HfCl4 adsorbed on a full inhibitor layer of acetic acid (bound by AcOH → C2H3O2* + ½ H2; 7.4 per nm²), less one molecule per cell, on clean W(110) (1.48 nm² supercell, gas pressure 10 Pa) was studied in transition-state theory on rev-vdW-DF2//r2SCAN+rVV10 (remark: not checked against measurements; a better pose may have been missed; with estimated vibrations), where its log10(equilibrium coverage) of the molecularly adsorbed species at 250 °C, as a fraction of sites and with reactions neglected equals -10.3.
Within rev-vdW-DF2//r2SCAN+rVV10, CH2 precursor or reactant on a fluorinated monoclinic HfO2(-111) surface with 18.3 fluorine atoms per nm² (non-dissociative adsorption, θ = 0.76 nm⁻²) (remark: not checked against measurements; the surface is metastable, as it has a lower form; a bond of the surface opens) is found to have an adsorption energy (negative if bound) of -2.17 eV.